First-principles data

α-WSi2 by optB88-vdW → density of states within about 0.2 eV of the Fermi level 0.092 states/eV per atom
monoclinic GaAl5PSb4As (space group #6), +1.5% biaxial strain in the (100) plane by SCAN → theoretical smallest direct gap 0.557 eV